| crystal | symmetry | system | theory | average volume per atom [Å³/atom] |
|---|---|---|---|---|
| Sr<sub>2</sub>AlNbO<sub>6</sub> | P4/mmm, #123 | P4/mmm ordering, 67% unlike pairs | DFT-PBEsol | 11.8 |
| AgSn<sub>2</sub>Se<sub>3</sub> | Immm, #71 | - | DFT-PBEsol | 23.6 |